DFT results

| Crystal | Case | Method | Remark | gas-phase electronic energy component of the Gibbs free energy of activation at 25 °C [kJ/mol] | Implicit-solvent correction to the activation free energy at 25 °C [kJ/mol] | ZPE contribution to ΔG‡ at 25 °C [kJ/mol] | Thermal enthalpy term in the activation free energy at 25 °C [kJ/mol] | Entropy term (-TΔS) of the free energy barrier at 25 °C [kJ/mol] |
|---|---|---|---|---|---|---|---|---|
| oxidation of the Si–H bond in Si(OH)F2-H by HO2⁻ in water | 3 further explicit waters, etchant at 1 mol/L, multistep oxidation | ωB97M-V/SMD//B3LYP-D4 | this method missed its lab check; probably too high, as this functional overestimates saddles with a long O-O bond | 113.2 | -13.4 | -14.9 | 1.4 | -3.3 |
| the aqueous cleavage of the Si-Ge bond of Si(GeH3)F2-GeH3 (a cluster model of SiGe) by HF2⁻ | 3 further explicit waters, etchant at 1 mol/L, associative path | ωB97M-V/SMD//B3LYP-D4 | this method missed its lab check; B3LYP-D4 and ωB97M-V disagree, so the saddle may be misplaced; ωB97M-V's barriers for Ge and SiGe are far above those from measured etch rates | -49.5 | 11.5 | 10.5 | -2.8 | 63.2 |
| aqueous cleavage of the Si-N bond of SiF2-NH in the ring SiF2NH(SiH2NH)2 (a cluster model of silicon nitride) by F⁻ | 3 further explicit waters, etchant at 1 mol/L, associative path | ωB97M-V/SMD//B3LYP-D4 | this method missed its lab check; ωB97M-V's Si-N barriers are far below those from measured etch rates | -44.3 | 38.2 | 13.5 | -5.4 | 69.8 |
| aqueous cleavage of the Si-N bond of Si(SiH3)(NH2)2-NHSiH3 (a cluster model of silicon-rich nitride) by acid hydrolysis with H3O⁺ | 3 further explicit waters, etchant at 1 mol/L, associative path | ωB97M-V/SMD//B3LYP-D4 | this method missed its lab check; probably overstates the barrier, as another protonated group would leave first; ωB97M-V's Si-N barriers are far below those from measured etch rates | 59.1 | 9.7 | -9.7 | -5.6 | 12.2 |